Task: estimate the rMS-RPBEl result for the neutral nickel vacancy (site 1 of 3) in Ni7Sc [P-6m2] (supercell size: 24 atoms, chemical potential limit: Sc-rich) (remark: doubtful: it includes the strain energy of another functional's geometry).
Answer: defect formation energy 1.95 eV

Task: estimate the HSE06 hybrid DFT result for neutral interstitial fluorine in BiNaF6 [R-3] (pure-element reservoirs, 32-atom supercell) (remark: doubtful: it includes the strain energy of another functional's geometry).
Answer: defect formation energy 1.30 eV

Task: estimate the r2SCAN+SOC result for neutral hydrogen at an interstitial site in Nb6TaTi [Amm2] (pure-element reservoirs, 32-atom supercell) (remark: doubtful: it includes the strain energy of another functional's geometry).
Answer: defect formation energy -0.52 eV

Task: estimate the r2SCAN meta-GGA result for a neutral Sn-on-Ag antisite in LaAg4Sn [F-43m] (24-atom cell, from the pure elements).
Answer: defect formation energy 0.35 eV

Task: estimate the HSE06 hybrid DFT result for the neutral tin vacancy (next to 4 Ge) in SnSiGe2 [Amm2] (pure-element reservoirs, 32-atom supercell) (remark: doubtful: it includes the strain energy of another functional's geometry).
Answer: defect formation energy 2.62 eV

Q: What does r2SCAN+SOC give for a neutral B interstitial in Ti3NbRu4 [P4/mmm] (32-atom cell, from the pure elements) (remark: doubtful)?
A: The defect formation energy is 0.62 eV.

Task: estimate the AM05 result for neutral germanium on the platinum site (5-fold site) in InPt3La2Ge4 [P-4m2] (pure-element reservoirs, 30-atom supercell) (remark: doubtful: it includes the strain energy of another functional's geometry).
Answer: defect formation energy 1.74 eV

Task: estimate the GGA-PBEsol result for the neutral cadmium vacancy (site 1 of 4) in Zn2Cd4S5Te [Cm] (pure-element reservoirs, 24-atom supercell) (remark: doubtful: it relaxed to a cell whose proportions differ from the given one's by over 8%).
Answer: defect formation energy 3.33 eV

Q: What does r2SCAN+D4 give for a neutral Se vacancy (site 1 of 6) in Ga3AlTeSe3 [P3m1] (64-atom cell, from the pure elements) (remark: doubtful: it includes the strain energy of another functional's geometry)?
A: The defect formation energy is 2.80 eV.

Q: What does PBEsol+D3(BJ) give for neutral lithium at an interstitial site in GaBP2 [Pm] (pure-element reservoirs, 24-atom supercell) (remark: doubtful: it includes the strain energy of another functional's geometry)?
A: The defect formation energy is 0.45 eV.

Task: estimate the GGA-PBEsol result for the neutral cadmium vacancy (site 2 of 6) in Cd6SSeTe4 [Cm] (pure-element reservoirs, 24-atom supercell).
Answer: defect formation energy 2.51 eV

Task: estimate the HSE06 hybrid DFT result for a neutral Rh-on-La antisite in La2Rh3Au [R-3m] (24-atom cell, from the pure elements) (remark: doubtful: it includes the strain energy of another functional's geometry).
Answer: defect formation energy 1.92 eV

Task: estimate the PET-MAD-S 1.6 (machine-learned potential) result for the neutral niobium vacancy (site 5 of 6) in Sn3Ga3Nb10 [P1] (pure-element reservoirs, 32-atom supercell).
Answer: defect formation energy 1.97 eV

Task: estimate the r2SCAN meta-GGA result for neutral zinc on the bismuth site in BiZnCu [F-43m] (pure-element reservoirs, 24-atom supercell).
Answer: defect formation energy 0.12 eV

Q: What does rev-vdW-DF2 give for the neutral gallium vacancy in Ga4Ag8Sr [C2/m] (pure-element reservoirs, 26-atom supercell) (remark: doubtful: it includes the strain energy of another functional's geometry)?
A: The defect formation energy is 0.65 eV.

Task: estimate the MACE-MPA-0 (machine-learned potential) result for neutral interstitial copper in SnCuZr [P31m] (pure-element reservoirs, 27-atom supercell).
Answer: defect formation energy 1.37 eV

Task: estimate the GGA-PBEsol result for neutral interstitial bismuth in La6GeBi2Te3 [C2/m] (pure-element reservoirs, 36-atom supercell).
Answer: defect formation energy 1.67 eV

Q: What does HSE06 hybrid DFT give for neutral arsenic on the antimony site (site 4 of 4) in Ga4InAsSb4 [R3m] (pure-element reservoirs, 30-atom supercell) (remark: doubtful: it includes the strain energy of another functional's geometry)?
A: The defect formation energy is -0.21 eV.

Task: estimate the r2SCAN+SOC result for a neutral Ag vacancy in AuAgIn4 [P4/mmm] (24-atom cell, from the pure elements) (remark: doubtful: it includes the strain energy of another functional's geometry).
Answer: defect formation energy 0.58 eV

Q: What does GGA-PBEsol give for a neutral Sc-on-Hf antisite (site 1 of 3) in ScHf5N6 [C2/m] (36-atom cell, from the pure elements)?
A: The defect formation energy is -0.82 eV.

Q: What does HSE06 hybrid DFT give for a neutral C interstitial in MgLa2Au3Ga4 [P-4m2] (30-atom cell, from the pure elements) (remark: doubtful: it includes the strain energy of another functional's geometry)?
A: The defect formation energy is 2.05 eV.

Task: estimate the optB88-vdW result for the neutral strontium vacancy in SnIr4Sr2Sb3 [P-4m2] (pure-element reservoirs, 30-atom supercell) (remark: doubtful: it includes the strain energy of another functional's geometry).
Answer: defect formation energy 3.28 eV

Q: What does mBEEF give for neutral molybdenum on the tungsten site in Mo3WN2 [P-4m2] (pure-element reservoirs, 24-atom supercell) (remark: doubtful: it includes the strain energy of another functional's geometry)?
A: The defect formation energy is -0.46 eV.

Q: What does PET-OMAD-S (machine-learned potential) give for a neutral Al vacancy (site 2 of 2) in Zn3Al2Sn3N8 [Pm] (32-atom cell, from the pure elements)?
A: The defect formation energy is 6.77 eV.